LAK on r2SCAN geometries predicts that 3C-SiC:Zn (F-43m, [Zn] = 3.0×10²¹ cm⁻³, 6.25% of C sites) (periodic array of neutral dopants, at the undoped r2SCAN lattice, no spin-orbit coupling) (remark: not checked against measurements; the valence band edge is ill-defined) has a theoretical mean energy of the minority-spin Zn p level in the gap above the valence band edge of 1.88 eV, a theoretical bottom of the minority-spin Zn p level in the gap above the valence band edge of 1.57 eV, a theoretical E_top(Zn p, minority spin, in gap) − E_VBM of 2.33 eV, an occupation of the minority-spin Zn p level in the band gap of 50 % and a Zn character of the minority-spin Zn p level in the band gap of 29 %.